compound  space group  system  theory  remark  result
reaction Ti(N(CH3)2)4* → Ti(N(CH3)2)3* + N(CH3)2* on Si-terminated C54-TiSi2(111)  -  -  rev-vdW-DF2  -  Ti-N distance in the transition state (breaking bond) 3.21 Å; magnitude of the transition state's imaginary frequency (rigid slab) 122 cm-1; net Bader charge on the adsorbate in the transition state -0.64 e; zero-point correction to the forward barrier -0.03 eV
the gas-phase ion-pair formation e⁻ + SnMe2(tBu) → SnMe2⁻ + tBu⁺ + e⁻  -  -  B2GP-PLYP-D3(BJ)//ωB97X-D3(BJ)  not checked against measurements  thermochemical threshold energy at 0 K 7.28 eV
amorphous indium gallium zinc oxide with an atomic ratio of In:Ga:Zn = 4:2:3  -  O atom (bonded to 1 In, 1 Ga and 1 Zn; 3.53 Å from the defect) at an O vacancy (charge +2; the missing O was bonded to 2 In and 1 Ga; nearest metals In at 2.3 Å, In at 2.3 Å, Ga at 2.4 Å, Zn at 2.6 Å and Zn at 3.4 Å)  r2SCAN  not checked against measurements; a learned potential made the glass; without the cell's charged background, about 0.2 eV higher per unit of positive charge; with the core hole its sign may differ  initial-state O 1s binding-energy shift (relative to its element's mean in the defect-free film) 0.16 eV; initial-state O 1s binding-energy shift (relative to the same atom without the defect) 0.01 eV
reaction Ir(chd)* + O* → Ir(cyclo[CH2CHCHCHCHCH])* + OH* on Ir(211)  -  chd: 1,3-cyclohexadiene  harmonic transition-state theory on r2SCAN+rVV10//rev-vdW-DF2  the same calculation in rev-vdW-DF2 missed its lab check on barriers  log10 of the forward rate constant in s⁻¹ (200 °C, per site at unit coverages) -2.2; log10 of the forward rate constant in s⁻¹ (300 °C, per site at unit coverages) 0.6; log10 of the forward rate constant in s⁻¹ (400 °C, per site at unit coverages) 2.6; log10 of the backward rate constant in s⁻¹ (300 °C, per site at unit coverages) -2.8
dissociation of adsorbed SiHCl into adsorbed SiH and Cl on Mo(321)  -  -  rev-vdW-DF2  not checked against measurements  reaction energy (each species adsorbed separately) -1.22 eV
amorphous-phase SiO2  -  reaction Si-O + H2 → Si-H + H-O of one molecule with one Si-O bond, one site chosen for a low-lying TS, d(Si–O) = 1.62 Å, ∠Si–O–Si = 132°, 4 O on the attacked Si, 2 Si on the leaving O  PBE0-D3(BJ) on r2SCAN+rVV10 geometries  barely checked against measurements; a learned potential made the glass; probably about 0.2 eV too low, to judge by coupled cluster on molecules  transition-state energy (relative to the free gas and the empty glass) 2.05 eV; activation barrier (from the molecule's lowest state beside the bond) 2.17 eV
NiSi(010) (clean surface, Pnma indexing, b = shortest axis)  -  surface Si atom (bonded to 4 Ni and Si, and to O of the adsorbate; 0.1 Å above the adsorbate-free surface's top heavy atom) beside intact adsorbed acetone, surface coverage 0.89 nm⁻²  r2SCAN ΔSCF on r2SCAN+rVV10 geometries  its lab check passed, but had no case like this; the thin slab distorts; the surface is metastable, as it has a lower form  core-level Si 2p3/2 binding energy (from the Fermi level, calibrated to one measured line) 99.76 eV; core-level Si 2p3/2 binding-energy shift (relative to the substrate's own line) 0.19 eV; initial-state part of the Si 2p3/2 shift (relative to the substrate's own line) 0.00 eV; final-state (screening) part of the Si 2p3/2 shift (relative to the substrate's own line) 0.19 eV
aqueous cleavage of the Si-Si bond of SiH-Si across the dimer of a nine-atom cage cut from Si(100) and capped with H (a cluster model of silicon) by water  -  +3 explicit H2O, pure H2O, direct, no adduct  r2SCAN-D4/SMD//B3LYP-D4  this method missed its lab check  Gibbs energy of the reactant complex relative to the separated reactants (25 °C) 21.8 kJ/mol; Gibbs energy of the first transition state relative to the separated reactants (Si-O forms, Si-Si breaks and H transfer, 25 °C) 91.8 kJ/mol; Gibbs energy of the intermediate relative to the separated reactants (with the bond broken and a new group on the center, 25 °C) 82.0 kJ/mol; Gibbs energy of the second transition state relative to the separated reactants (2 H transfers, 25 °C) 72.6 kJ/mol; Gibbs energy of the product complex relative to the separated reactants (25 °C) -30.3 kJ/mol
(0001) surface of β-Si3N4 bearing 6.0 Si-H bonds and 6.0 NH groups per square nanometer  -  Mo(CO)6 adsorbed, at a gas pressure of 10 Pa, in a 1.50 nm² simulation cell  transition-state theory on ωB97M-V//r2SCAN+rVV10  not checked against measurements  log10 of the equilibrium fractional coverage by the intact molecule, ignoring reactions (250 °C) -8.3
a-HfO2 with an areal fluorine density of 6.7×10¹⁴ cm⁻²  -  ligand transfer F* + Hacac → acac* + HF, which hands acac to a top Hf atom (originally bonded to 5 F and 1 O), periodic surface cell, 1.19 nm² in area  ωB97M-V//r2SCAN+rVV10  r2SCAN+rVV10 missed its lab check on barriers; a higher saddle may lie on the way; one patch of a glass that a learned potential made; the barrier may be largely the molecule's release from another site; the saddle may be that of another motion; the surface is metastable, as it has a lower form  activation barrier (from the adsorbed state) 1.26 eV; transition-state energy (relative to the separated reactants) -0.37 eV; reverse barrier (from an intermediate) 0.42 eV
AlMe3 adsorbed on AlN(10-10), with one NH2 on each top Al and one H on each top N  -  molecular adsorbate, areal density 1.08 nm⁻²  r2SCAN+rVV10  -  shortest bond from adsorbate Al to surface N 2.04 Å; largest change in Al-C bond length on adsorption 0.043 Å
amorphous phase of InGaZnO4 (270 K/ps quench)  -  O atom (bonded to 2 Ga and 1 Zn; 3.37 Å from the defect) at an O vacancy (charge +2; the missing O was bonded to 1 In and 2 Zn; nearest metals Zn at 2.6 Å, Zn at 2.7 Å, In at 3.1 Å, Zn at 3.5 Å and Ga at 3.6 Å)  r2SCAN  not checked against measurements; a learned potential made the glass; includes a lasting rearrangement of the glass; without the cell's charged background, about 0.2 eV higher per unit of positive charge; with the core hole its sign may differ  initial-state O 1s binding-energy shift (relative to its element's mean in the defect-free film) -0.23 eV; initial-state O 1s binding-energy shift (relative to the same atom without the defect) 0.40 eV
monoclinic ZrO2  P21/c, monoclinic  Zr-site vanadium, charge +1, atom: O with 3 Zr at 2.06 to 2.14 Å, 2.8 Å from the defect  r2SCAN  -  Bader charge of O (ground state) -1.30 e; change in the Bader charge of O (from the perfect crystal) 0.06 e
amorphous Al2O3 with 7.2 OH/nm²  -  reaction O-H* + Hf(NMe2)4 → O-Hf(NMe2)3* + HNMe2 (Hf(NMe2)4 = tetrakis(dimethylamido)hafnium) at a full inhibitor layer of acetic acid (bound by AcOH + OH* → C2H3O2* + H2O; 5.4 per nm²), less one molecule per cell,, at a gas pressure of 10 Pa, in a 1.11 nm² simulation cell  transition-state theory on ωB97M-V//r2SCAN+rVV10  not checked against measurements; from a constrained structure, not a true saddle; one patch of a glass that a learned potential made; the reference layer relaxed to a lower form; the slab has a lower form; with estimated vibrations  log10 of the net rate per site in s⁻¹, ignoring competing reactions (150 °C) -17.3; log10 of the net rate per site in s⁻¹, ignoring competing reactions (250 °C) -15.1; log10 of the net rate per site in s⁻¹, ignoring competing reactions (350 °C) -13.6
CH2C(CH2)CH2O* + O* → CH2C(CH)CH2O* + OH* on Ru(10-15)  -  -  rev-vdW-DF2  -  C-H distance in the transition state (breaking bond) 1.45 Å; H-O distance in the transition state (forming bond) 1.38 Å; magnitude of the transition state's imaginary frequency (rigid slab) 1657 cm-1; net Bader charge on the adsorbate in the transition state -1.69 e; zero-point correction to the forward barrier -0.22 eV
amorphous MoO3 with 4.1 OH per nm² (a model of molybdenum's native oxide)  -  reaction O-H* + Hf(NMe2)4 → O-Hf(NMe2)3* + HNMe2 (Hf(NMe2)4 = tetrakis(dimethylamido)hafnium) at a full inhibitor layer of aniline (bound by aniline + OH* → C6H6N* + H2O; 2.7 per nm²), 1.46 nm² cell  rev-vdW-DF2//r2SCAN+rVV10  not checked against measurements; a structure isn't fully relaxed; one patch of a glass that a learned potential made  reaction energy (from the separated reactants to the separated products) -1.70 eV
AlH2I(ads) → AlHI(ads) + H(ads) on RhAl(110) with mixed Al/Rh termination  -  -  rev-vdW-DF2  this method missed its lab check  energy of the transition state relative to the gas-phase reactant -3.20 eV
polar orthorhombic (Pca21) HfO2 with Si on 3.12% of the cation sites and uncompensated vacancies on 1.56% of the O sites  -  stress-free, one quasi-random Hf31SiO63 cell, lowest unconstrained path found for polarization reversal in 32 formula units  PBEsol  not checked against measurements; the saddle is unconfirmed; a path that begins at a vacancy wasn't tried  switching barrier 85.6 meV per formula unit
orthorhombic ordered Hf0.5Zr0.5O2  Cmmm, orthorhombic  O-site F, at the 4g position coordinated by 1 Hf and 2 Zr atoms, mean bond length 2.10 Å  DD-RSH-CAM  a lower state may be missing; the carriers may be the host's own; a charge may not be stable; this method missed its lab check  transition level above valence band (0/-1) 6.16 eV; transition level below conduction band (0/-1) 0.29 eV
substitutional Cl at the O site in a-InGaZnO with In:Ga:Zn = 1:1:2  -  O site, d(O–Zn) = 1.93, 2.01, 2.11 Å and d(O–In) = 2.08 Å in the defect-free cell  r2SCAN  a learned potential made the glass; not checked against measurements; one site in one model; in a larger cell the conduction band may take its electrons; the ion has left its site, so it's more like an interstitial near a neutral vacancy  transition level below conduction band (+1/-1) -0.54 eV
cubic Ge  Fd-3m, cubic  recoiling Ge atom, T = 0 K, 144 atoms, CN = 4 (Ge), initial velocity along [-1 -0.52 -0.09], 43° off the PKA→bonded neighbor vector, impact parameter b = 1.2 Å to Ge 3.8 Å ahead  r2SCAN molecular dynamics  not checked against measurements; from the kinematics of one head-on collision with a free atom  minimum Xe ion energy to give the threshold recoil (for any lasting damage) 17.9 eV; minimum electron energy to give the threshold recoil (for any lasting damage) 392 keV
gas-phase dissociative ionization e⁻ + Ta(NMe2)2 → Ta(NMe2)⁺ + NMe2 + 2 e⁻  -  -  B2GP-PLYP-D3(BJ)//ωB97X-D3(BJ)  not checked against measurements; a ground state's spin is unsure  thermochemical threshold energy at 0 K 10.59 eV
wet-etch step in which aqueous OH⁻ breaks the Si-H bond of SiGe (modeled as the cluster Si(GeH3)2(SiH3)-H)  -  explicit solvation by 3 further H2O, 1 mol dm⁻³ etchant, by an associative mechanism  ωB97M-V/C-PCM//B3LYP-D4  this method missed its lab check; in ωB97M-V/SMD it lies below a neighboring minimum, so is no barrier from that side  Gibbs energy of the third transition state relative to the separated reactants (H transfer, 25 °C) 58.3 kJ/mol
pristine GaAs(110)  -  Zn atom (in C2H5Zn; bonded to C, and to As of the surface) of reacted ZnEt2 (split into C2H5Zn (on As) and C2H5 (on Ga)), surface coverage 0.74 nm⁻²  r2SCAN on r2SCAN+rVV10 geometries  other products may be lower  Bader charge of Zn (ground state) 0.64 e; Bader charge of Zn (with the core hole, counting its charge) 1.02 e; adsorbate's gain of Bader electrons with the core hole (which overstates the charge transfer) 0.45
HfCl4 adsorbed on Si(100)-(2×1), with one Br on each dimer atom  -  coverage 0.85 per nm², intact  r2SCAN+rVV10  not checked against measurements  adsorption energy (negative if bound) -0.37 eV
aqueous-phase scission of the silicon–germanium bond in SiH2(GeH3)-GeH3 (a molecular model for SiGe) by the H2F3⁻ ion  -  explicit solvation by 3 further H2O, 1 mol dm⁻³ etchant, by an associative mechanism  ωB97M-V/C-PCM//B3LYP-D4  this method missed its lab check; the change with temperature is unreliable; ωB97M-V's barriers for Ge and SiGe are far above those from measured etch rates  log10 of the Eyring rate per bond in s⁻¹ (80 °C, 1 mol/L of etchant) -2.4
gaseous InH2(OEt)⁺  -  doublet, cation of: ethoxodihydridoindium  ωB97X-D3(BJ)  -  Hirshfeld charge on the In atom 0.77 e; Hirshfeld charge on each lone H on the central In -0.05 e; Hirshfeld charge on the ethoxo ligand 0.33 e; Hirshfeld spin population on the In atom 0.01; Hirshfeld spin population on each lone H on the central In 0.01; Hirshfeld spin population on the ethoxo ligand 0.98
vapor-phase ligand metathesis of AlH(CH3)2 with Al(C2H5)3 giving Al(C2H5)(CH3)2 and AlH(C2H5)2  -  -  r2SCAN-D4//ωB97X-D3(BJ)  not checked against measurements  reaction enthalpy at 298 K 0.2 kJ/mol
Bi_6 supported on bare W2N(001) with the tetragonal β-Mo2N structure  -  non-reacted adsorption configuration  PBEsol  the same calculation in r2SCAN+rVV10 missed its lab check; a larger cell may hold a lower, longer shape; the surface is metastable, as it has a lower form  energy of the heaped or upright form less the flat-lying form 2.44 eV
CH3NCH2(ads) on PtSi(011) (b < a < c setting) with outermost Si layer  -  -  rev-vdW-DF2  -  shortest bond from adsorbate C to surface Si 1.96 Å; shortest bond from adsorbate N to surface Si 1.74 Å; C-H bond length within the adsorbate 1.10 Å; longest C-N bond length within the adsorbate 1.49 Å
one tantalum atom incorporated on the iridium sublattice of IrSi at 0.6 Å below the silicon-terminated (011) face  -  crystal axes b, a, c in order of increasing length  RPBE on rescaled rev-vdW-DF2 geometries  the same calculation in rev-vdW-DF2 missed its lab check on pure metals  substitution energy (Ta taken from solid Ta, Ir returned to solid Ir) 1.40 eV; segregation energy (from the like site 3.5 Å deep, negative if this site is favored) 0.64 eV
zincite (ZnO)  -  O-site Se, charge state 0, defect concentration 1×10²⁰ cm⁻³, orientational average  PBEsol (partly with r2SCAN force constants) + T-matrix and Boltzmann transport  the same calculation in r2SCAN missed its lab check  reduction of the lattice thermal conductivity at 300 K 35 %; added thermal resistivity at 300 K 12 m K/kW